Task: estimate the HSE12s+SOC result for Nb2CoRh in C2/m (remark: doubtful: it includes the strain energy of another functional's geometry).
Answer: energy of mixing from NbRh and NbCo in the Pmma structure 26.06 meV/atom

Q: What does PBEsol+DMFT give for the (110) surface of WTiO4 in I4_1md, #109 (slab thickness = 4.7 Å)?
A: The largest lasting moment of a d shell in the paramagnet is 0.206 μB, the largest instantaneous moment of a d shell is 1.261 μB and the mass enhancement of the quasiparticles is 1.142.

Task: estimate the r2SCAN+rVV10 result for Cd2ZnS2Se in Cm.
Answer: computed widest gap near the Fermi level 1.306 eV and computed gap between filled and empty levels 1.306 eV

Task: estimate the r2SCAN+rVV10 result for a neutral Mo vacancy (V_Mo) (next to 6 Se) in TaMo3Se7Te in Cm, #8 (supercell of 24 atoms).
Answer: density of states within about 0.4 eV of the Fermi level 0.294 states/eV per atom

Task: estimate the PBEsol result for a Cu atom occupying a Nb lattice site (Cu_Nb) in Cr3Si-type Nb3Pt (substitution level 1/24).
Answer: substitution energy 0.66 eV

Task: estimate the PBEsol result for a Nb atom occupying a Hf lattice site (Nb_Hf) in Hf3Pd4 in R-3, #148 (substitution level 1/12).
Answer: density of states within about 0.4 eV of the Fermi level 0.698 states/eV per atom

Task: estimate the HSE06 result for a Br atom occupying a Se lattice site (Br_Se) in Pd3Se in Cmcm, #63 (substitution level 1/8).
Answer: substitution energy 1.34 eV

Q: What does HSE06 give for HfScNi2Al10 in I4/mmm, #139?
A: The computed band gap is 0.00 eV.

Q: What does r2SCAN+D4 give for neutral antisite Bi on the Sb sublattice (Bi_Sb) (site 2 of 4) in Bi2Sb4SeTe8 in P3m1, #156 (45-atom supercell, referenced to the pure elements) (remark: doubtful: it includes the strain energy of another functional's geometry)?
A: The formation energy is -0.45 eV.

Q: What does r2SCAN-L give for a Hf atom occupying a Ta lattice site (Hf_Ta) in TaNbW6 in P4/mmm, #123 (substitution level 1/4)?
A: The density of states within about 0.4 eV of the Fermi level is 0.440 states/eV per atom.

Q: What does r2SCAN+rVV10 give for the (110) surface of Ti3FeIr2 in P4/mmm, #123 (slab thickness = 8.2 Å) (remark: doubtful)?
A: The magnetic moment is 0.19 μB per atom.

Q: What does MS0 give for an Al atom occupying a Pb lattice site (Al_Pb) (6-fold site) in PbS (lead sulphide) in P2_1/m, #11 (substitution level 1/16) (remark: doubtful: it includes the strain energy of another functional's geometry)?
A: The substitution energy is -0.94 eV.